Calculations on Cs3V7O16 in No. 2 with r2SCAN+U yield a density of 3.44 g/cm³ and an energy above competing phases of 32 meV/atom.
Calculations on Sr2MnRhO6 in P21/c with r2SCAN yield a density of 6.17 g/cm³, an energy above competing phases of 46 meV/atom, a cohesive energy of 5.13 eV/atom and a states at Fermi level of 0.32 per eV per atom.
Calculations on Rb3Mn2Cl7 in No. 139 with PBE yield a density of 2.99 g/cm³, an energy above competing phases of 7 meV/atom and a cohesive energy of 3.27 eV/atom. In the lab, it shows a density of 3.01 g/cm³ (Sr3Ti2O7 type, immersion).
Calculations on Li2NpTe2 in No. 139 with PBE yield a density of 7.11 g/cm³, an energy above competing phases of 139 meV/atom, a cohesive energy of 3.39 eV/atom and a states at Fermi level of 0.54 per eV per atom.
Calculations on Al3PSe3 in Pm with r2SCAN yield a density of 3.51 g/cm³, an energy above competing phases of 16 meV/atom and a cohesive energy of 4.02 eV/atom.
Calculations on RbNbO3 in No. 99 with r2SCAN+rVV10 yield a density of 5.54 g/cm³, an energy above competing phases of -56 meV/atom and a cohesive energy of 5.99 eV/atom.
Calculations on Na2Au2Sn in Fdd2 with r2SCAN yield a density of 7.63 g/cm³, a cohesive energy of 2.81 eV/atom and a states at Fermi level of 0.09 per eV per atom.
Calculations on Na4AgVCl8 in No. 65 with r2SCAN+rVV10 yield a density of 2.68 g/cm³, an energy above competing phases of 7 meV/atom and a cohesive energy of 3.45 eV/atom.